BaPdS (space group P6_3/mmc, no. 194) by r²SCAN -> net moment 0.00 μB/atom
Cs3BiO (space group P31) by r2SCAN+rVV10 -> net moment 0.00 μB/atom
LiGaSe2(11-21) (space group P3m1, no. 156) by r2SCAN+rVV10 -> surface energy 0.32 J/m2
Cu2HgSiSe2S2 (space group C2, no. 5) by r2SCAN+rVV10 -> energy of formation -0.42 eV/atom
Sr5V3O13 (space group P6_3/m, no. 176) by r2SCANh -> calculated least direct gap 3.18 eV, density 4.09 g/cm³, energy above competing phases 14 meV/atom
Tl4RhRu3O14 (space group Pmna, no. 53) by r²SCAN (remark: the magnetic order is undecided) -> largest atomic moment 1.23 μB, magnetisation 0.00 T, size of the spin polarisation at Fermi level 0.00 %, lead of parallel spins over the best other order -10 meV per magnetic atom
Ba2Ir3O9 (space group P-62c, no. 190) by r²SCAN (remark: the magnetic order is undecided) -> net moment 0.07 μB/atom
TaSeBr (space group Pmn2_1, no. 31) by vdW-DF-cx -> energy of formation -0.83 eV/atom
PdSiS (space group Pca21) by r2SCAN+rVV10 -> shear modulus 70 GPa, Young's modulus 178 GPa
RbZn3GaS5 (space group C2, no. 5) by r²SCAN -> bulk modulus 48 GPa
LaPd2Ga3(10-10) (space group P6/mmm, no. 191) by GGA-PBEsol -> surface energy 1.19 J/m2
Bi4MgO8 (space group P-1, no. 2) by HSE06 -> calculated band gap 1.71 eV